DFT results

monoclinic La₄CSeS₂ [#10] by MS-PBEl -> density of states N(E) averaged over approximately EF ± 0.2 eV 0.345 states/eV per atom